Computed values

crystal & symmetry & theory & remark & bulk modulus [GPa] \\
\hline
PdAuSnSb & P3m1 & SevenNet-l3i5 (machine-learned potential) & - & 86 \\
Zr₂N₂O & I4/mmm & SevenNet-0 (machine-learned potential) & - & 132 \\
mu-Nb₇Fe₆ & - & MEAM (force field) & - & 183 \\
Mg2AgGaSe4 & I-42m & SevenNet-l3i5 (machine-learned potential) & - & 45 \\
CoCrP₂ & P2₁/m & DFT-PBEsol & - & 219 \\
ScAuSnS₄ & Imma & DFT-PBEsol & - & 82 \\
Zr2CoGa & P21/m & PET-OMat-S (machine-learned potential) & doubtful: it relaxed to a cell whose proportions differ from the given one's by over 8% & 119 \\
Au2Cu4MgZn & C222 & DFT-r2SCAN & - & 133 \\
Ga₂SiTe & I-42d & DFT-r2SCAN & - & 57 \\
CdZr₃ & Fmmm & DFT-r2SCAN & - & 96 \\
Au₅Cu₃ & P4/mmm & EAM (force field) & - & 140 \\
Zr₄Ta₂Si₅ & C2/m & MACE-MPA-0 (machine-learned potential) & - & 99 \\
Zr2MoN3 & C2/m & MACE-MPA-0 (machine-learned potential) & - & 230 \\
Ag3Sc2AlO6 & C2/m & DFT-PBEsol & - & 146 \\
Mn₅Co & Cmmm & DFT-PBEsol & doubtful & 208 \\
Cu2ZnHg3B2Se8 & C2 & MACE-MPA-0 (machine-learned potential) & - & 59 \\
Hf₅Te₄Se₄ & C2/m & MACE-MPA-0 (machine-learned potential) & - & 50 \\
LiNbRhIn & F-43m & DFT-PBEsol & - & 153 \\
Mg₂Sc₃Cu & P4/mmm & SevenNet-l3i5 (machine-learned potential) & - & 53 \\
Ba₂SrO₃ & Immm & DFT (LDA) & - & 91 \\
Sr₄Nb₃SbO₁₄ & Cm & SevenNet-l3i5 (machine-learned potential) & - & 100 \\
MgRuNiAl & F-43m & DFT-PBEsol & - & 156 \\
MgZrRuRh & F-43m & SevenNet-0 (machine-learned potential) & - & 158 \\
CsKMgPb & P21/m & PET-MAD-S 1.6 (machine-learned potential) & - & 11 \\